Calculated properties

[r2SCAN] D022 TiAl3 in I4/mmm, dilute Au solute: heat of solution of Au = -0.12 eV, heat of solution of Au at saturation = 0.71 eV, change of volume by one atom of Au = 1.8 Å³, binding energy of Au with a vacancy = 0.41 eV
[r2SCAN] ScZr7 in Immm: shear modulus = 47 GPa, Young's modulus = 120 GPa
[r2SCAN] Sr2Ag3In in Cm: mean energy of a set of vacancies = 1.02 eV
[r2SCAN] In5Te3 in Cmcm, (110) surface: adsorption energy of whole H2O in r2SCAN = -0.27 eV